Crystal & Space group & System & Theory & Calculated direct gap E$_{g}$,dir [eV] & expt. \\
\hline
Mg$_{4}$HfTiO$_{8}$ & P222$_{1}$, no. 17 & +2.4% biaxial strain in the (001) plane, other dimensions held & AM05 & 3.553 & - \\
TiS$_{2}$ & - & 2D form, on the lattice of TiSe2 & RPBE & 0.616 & - \\
matlockite-type BiOI & - & +1.6% biaxial strain in the (001) plane, other dimensions held & RPBE & 1.810 & unstrained BiOI (P4/nmm): smallest direct gap 1.94 eV (298 K, optical absorption) \\
ZrGe$_{3}$O$_{8}$ & C222, no. 21 & -3% biaxial strain in the (100) plane, other dimensions held & HSE06@PBE & 4.859 & - \\